Computed values

With r2SCAN, we obtain for AlN in P63mc (wurtzite structure, under a constant hydrostatic tension of 2 GPa, in tension along [0001], other stresses relaxed, stress and strain counted from the hydrostatic state) a strain enthalpy at 1% tensile strain of 1.1 meV/atom, a strain enthalpy at 2.5% tensile strain of 7.1 meV/atom, a strain enthalpy at 5% tensile strain of 28.7 meV/atom, a strain enthalpy at 7.5% tensile strain of 64.1 meV/atom, a strain enthalpy at 10% tensile strain of 111.7 meV/atom and a strain enthalpy at 12.5% tensile strain of 169.0 meV/atom.

Calculations on Mo in Im-3m (under a constant hydrostatic pressure of 4 GPa, in tension along [111], other stresses relaxed, stress and strain counted from the hydrostatic state) with r2SCAN yield a strain enthalpy at 1% tensile strain of 1.3 meV/atom, a strain enthalpy at 2.5% tensile strain of 8.0 meV/atom, a strain enthalpy at 5% tensile strain of 30.3 meV/atom, a strain enthalpy at 7.5% tensile strain of 64.1 meV/atom, a strain enthalpy at 10% tensile strain of 107.1 meV/atom and a strain enthalpy at 12.5% tensile strain of 156.5 meV/atom.